With r²SCAN+rVV10, we obtain for P₂S₅ in C2, monoclinic a formation energy of -0.2 eV atom⁻¹. Measurements on P4S10 (P-1) find a formation enthalpy of -309 kJ/mol (298 K). Calculations on the (331) surface of Cs2S in Fm-3m with r²SCAN yield a surface energy of 0.2 J m-2. Calculations on SrAgNbO₄ in Cc, monoclinic with r²SCAN yield a formation energy of -2.5 eV atom⁻¹. Calculations on Mn₅TeCl₉ in P2₁2₁2, orthorhombic with HSE yield a theoretical E_g of 1.8 eV. Calculations on NbSi in Cmcm (no spin) with r²SCAN yield a density of 6.55 g/cm^3, a cohesive energy per atom of 6.16 eV atom⁻¹ and a total density of states (TDOS) at E_F of 0.512 per eV per atom. With r²SCAN+rVV10, we obtain for CsH in Pm3̄m, cubic a formation energy of -0.3 eV atom⁻¹. Experimentally, CsH (cubic, Fm-3m) has a formation enthalpy of -50 kJ/mol, or -0.259 eV/atom. With r²SCAN, we obtain for MoNi4P in P21/m a formation energy of -0.3 eV atom⁻¹. Calculations on VCu₃P₂ in P2₁, monoclinic with r²SCAN (remark: the magnetic order is undecided) yield a largest local moment of 0.70 μB, a saturation magnetic polarisation J_s of 0.04 T, a magnitude of the spin polarization at the Fermi level of 1 % and a ferromagnetic stabilization energy relative to the lowest competing magnetic order of -1 meV per magnetic atom. Calculations on Be2AlO2N in P63mc with r²SCAN yield a net magnetization of 0.0 Bohr magnetons per atom. Calculations on TeSe₂ in C2, monoclinic with r²SCAN+D4 yield a shear modulus of 12 GPa and a modulus of elasticity of 29 GPa. Calculations on CdAlSbSe in Pca2₁, orthorhombic with AMSET (on r²SCAN's bands) yield an electron mobility in the cell of 665.2 cm² V⁻¹ s⁻¹ and a μ_p in the cell of 102.5 cm² V⁻¹ s⁻¹. With r²SCAN+U, we obtain for SrNiHf₂O₆ in Pmn2₁, orthorhombic a formation energy of -3.2 eV atom⁻¹. Calculations on dolerophanite (Cu₂O(SO₄)) with r²SCAN+U yield a shear modulus of 23 GPa and a modulus of elasticity of 62 GPa. With r²SCAN, we obtain for the (001) surface of Cu5AuSnGe in Pmm2 a surface energy of 0.9 J m-2. With r²SCAN, we obtain for MoPdAg₂ in P1̄, triclinic a net magnetization of 0.0 Bohr magnetons per atom. Calculations on SbBO4 in I-4 with a learned potential, on a structure that the potential relaxed and DFT didn't yield a MLIP-relaxed volume (no DFT relaxation) of 12.77 A^3/atom, an energy of formation ΔE_f from a machine-learned interatomic potential at the geometry optimized with that potential rather than DFT of -1.842 eV atom⁻¹ and an energy relative to competing phases from a machine-learning potential, on a geometry optimized with the potential but not with DFT of 161 meV per atom. Calculations on Co₃Cu₄ in I4/mmm, tetragonal with r²SCAN yield a formation energy of 0.1 eV atom⁻¹. Calculations on LaCuSiTe₄ in Cc, monoclinic with HSE06+D3 yield a cell volume per atom of 29 A^3/atom. Calculations on SrGe₂VO₆ in C2/c, monoclinic (start: HSE06) with spin-polarised G₀W₀@HSE06 (with r²SCAN+U's spin-orbit coupling added) yield an E_g (HSE06+G0W0+SOC) of 2.59 eV, an energy separation between spin-up and spin-down conduction band minima from one-shot GW on HSE06 with spin-orbit interaction of 0.00 eV and an E(lowest empty d) − E_CBM (G₀W₀/HSE06 + SOC) of 2.68 eV. With r²SCAN, we obtain for GdAl₂₂O₃₄ in P1̄, triclinic a cell volume per atom of 11 A^3/atom. Calculations on Fe₃AlO₆ in R3, rhombohedral with r²SCAN yield a formation energy of -2.1 eV atom⁻¹. Calculations on Sr2Fe3PoO6 in P42/mmc with r²SCAN (remark: the magnetic order is undecided) yield a net magnetization of 0.0 Bohr magnetons per atom. With r²SCAN, we obtain for CrSi₃ in Pmma, orthorhombic a cell volume per atom of 14 A^3/atom. Calculations on Er2Fe14Co3 in P63/mmc with r²SCAN yield a cell volume per atom of 13 A^3/atom. Calculations on CdCoFe₂V₂O₁₀ in Pmn2₁, orthorhombic with r²SCAN yield a bulk modulus B of 90 GPa. Calculations on a Bi₂RuO₆(121) slab in P1̄, triclinic with r²SCAN yield a surface energy of 0.7 J m-2. Calculations on Al₅N₄ in Cm, monoclinic with r²SCAN yield a net magnetization of 0.0 Bohr magnetons per atom. Calculations on CrIr in P6̄m2, hexagonal with PBEsol+DMFT at 600 K with a fixed double counting yield a percentage of magnetic-ion-derived states at the poorer edge of the DMFT gap E_g, reported as 0 if E_g is zero or set by a wide band of 0.00 %. Calculations on GaHfSbO₆ in P2₁, monoclinic with r²SCAN+rVV10 yield a net magnetization of 0.0 Bohr magnetons per atom. Calculations on Ag₄CoS₃ in Pc, monoclinic with PET-MAD, harmonic, on a structure that the potential relaxed and DFT didn't yield a lowest Γ-point optical phonon frequency from a machine-learned potential (negative if imaginary) of 9 cm^-1, a maximum phonon frequency at Γ from a machine-learned interatomic potential (no NAC) of 413 cm^-1, a MLIP-predicted frequency of the softest cell-doubling mode (negative for an unstable mode) of -15 cm^-1, a frequency of the most unstable phonon mode with a machine-learned interatomic potential (negative, or 0 if all modes are stable) of -15 cm^-1 and a phonon ω_max (MLIP) of 413 cm^-1. With r²SCAN+rVV10, we obtain for SrB₂O₃(OH)₂ in P31m, trigonal a formation energy of -2.2 eV atom⁻¹. With r²SCAN, we obtain for Zr₃Ti₂Mn₃ in Cm, monoclinic a largest local moment of 3.14 μB, a saturation magnetic polarisation J_s of 0.05 T and a magnitude of the spin polarization at the Fermi level of 1 %.